Calculated properties

Compound & Case & Theory & Remark & Result \\
\hline
fully NH-covered TiN(111), with NH on the N sites that continue the bulk lattice & F atom (bonded to Ti of the surface; accepting an H bond from N; one of 2 alike) of reacted F2 (split into 2 × F (on Ti)), surface concentration Γ = 1.08 nm⁻² & r2SCAN ΔSCF on r2SCAN+rVV10 geometries & not checked against measurements; an idealized termination; other products may be lower & core-level F 1s binding-energy shift (relative to F bonded to F in gaseous F2, after adding the adsorbate-free surface's work function) -10.42 eV; initial-state part of the F 1s shift (relative to F bonded to F in gaseous F2, after adding the adsorbate-free surface's work function) -6.51 eV; final-state (screening) part of the F 1s shift (relative to F bonded to F in gaseous F2, after adding the adsorbate-free surface's work function) -3.91 eV \\
pristine (-111) facet of m-ZrO2 & F atom (in CF; bonded to C) of reacted CF2 (split into CF (on O and Zr) and F (on Zr)), surface concentration Γ = 0.75 nm⁻² & r2SCAN ΔSCF on r2SCAN+rVV10 geometries & not checked against measurements; other products may be lower & core-level F 1s binding-energy shift (relative to F bonded to C in gaseous CF2) -3.51 eV; initial-state part of the F 1s shift (relative to F bonded to C in gaseous CF2) -1.41 eV; final-state (screening) part of the F 1s shift (relative to F bonded to C in gaseous CF2) -2.10 eV \\